{"compound": "amorphous In-Ga-Zn oxide (In:Ga:Zn = 2:1:1)", "system": "O atom (bonded to 1 In and 2 Ga; 3.68 Å from the defect) at an O vacancy holding one H (charge -1; as H on metal; the missing O was bonded to 1 In, 1 Ga and 2 Zn; nearest metals In at 1.8 Å, Zn at 2.0 Å, Zn at 2.3 Å, Ga at 2.7 Å and Ga at 3.5 Å)", "method": "DFT-r2SCAN", "remark": "such values missed their lab check; a learned potential made the glass; it may ionize in a larger cell; metals trap two of the electrons, and in HSE06 such forms are almost never as stable as charge +1", "quadrupole coupling C_Q of ¹⁷O [MHz]": 3.56, "field-gradient asymmetry η": 0.71}
{"compound": "β-silicon nitride", "system": "hydrogen-silicon pair (Hᵢ–Si(N)), charge -1, spin 1/2, on the N site with 3 Si at a mean 1.74 Å, about C1 symmetry, nucleus: Si with 1 H at 1.57 Å and 3 Si at 2.14 to 2.22 Å, part of the defect and with the most spin", "method": "PBEsol on HSE06 geometries", "remark": "this charge is never the stable one; the isotropic part lacks core polarization", "isotropic ²⁹Si hyperfine coupling a [MHz]": -456, "axial ²⁹Si hyperfine coupling b (A∥ = a + 2b) [MHz]": 8.26}